DFT results

We ran rev-vdW-DF2 on SiH3Cl adsorbed on Ni/Si-terminated NiSi(111) precovered with 8.6 CO per nm² (1.16 nm² cell) (remark: the surface itself rearranges) and found that its intra-adsorbate Si–H bond length is 1.48 Å and its intra-adsorbate Si–Cl bond length is 2.09 Å.